First-principles data

Q: What does ωB97M-V//ωB97X-D3(BJ) give for the pre-reaction complex of the gas-phase oxidative addition CuCl + CH3OH → CuH(CH3O)Cl (multiplicity = 1) (remark: not checked against measurements)?
A: The H − H(separated reactants) at 298 K is -114.2 kJ/mol.

Q: What does PW6B95-D3(BJ)//ωB97X-D3(BJ) give for the reactant complex of the gas-phase protolysis Rh(cod)Cp + HCOOH → Rh(HCOO)(cod) + CpH (singlet; cod: 1,5-cyclooctadiene) (remark: not checked against measurements)?
A: The H − H(separated reactants) at 298 K is -32.4 kJ/mol.

Q: What does PW6B95-D3(BJ)//ωB97X-D3(BJ) give for the exit-channel complex of the gas-phase B(CH3)3 + BH3 → BH(CH3)2 + BH2CH3 ligand exchange (multiplicity = 1) (remark: not checked against measurements)?
A: The H − H(separated reactants) at 298 K is -132.7 kJ/mol.

Q: What does PW6B95-D3(BJ)//ωB97X-D3(BJ) give for the product complex of the gas-phase protolysis MoCp(CO)2(NO) + HCl → MoCl(CO)2(NO) + CpH (multiplicity = 1) (remark: not checked against measurements)?
A: The H − H(separated reactants) at 298 K is 22.2 kJ/mol.

Q: What does r2SCAN-D4//ωB97X-D3(BJ) give for the precursor complex for gas-phase formation of Mo(HCOO)(OH)Br2 by addition of MoO2Br2 and HCHO (multiplicity = 1) (remark: not checked against measurements)?
A: The H − H(separated reactants) at 298 K is -30.0 kJ/mol.

Task: estimate the r2SCAN-D4//ωB97X-D3(BJ) result for the exit-channel complex of the protolysis Co(CH2CHCH2)(CO)3(g) + HCl(g) → CoCl(CO)3(g) + CH3CHCH2(g) (multiplicity = 1) (remark: not checked against measurements).
Answer: H − H(separated reactants) at 298 K -53.3 kJ/mol

Task: estimate the r2SCAN-D4//ωB97X-D3(BJ) result for the precursor complex for the gas-phase SiH3N(CH3)2 + SiCl2 → CH3N(CH3)SiH2SiHCl2 insertion (multiplicity = 1) (remark: not checked against measurements).
Answer: H − H(separated reactants) at 298 K -90.6 kJ/mol

Task: estimate the PW6B95-D3(BJ)//ωB97X-D3(BJ) result for the reactant complex of the gas-phase reaction HfI4 + SiH3OSiOSiH3 → Hf(SiI(OSiH3)2)I3 (singlet; second reactant: a molecular model of a twofold Si, which is a silylene; surface modeled: silica) (remark: not checked against measurements).
Answer: H − H(separated reactants) at 298 K -79.1 kJ/mol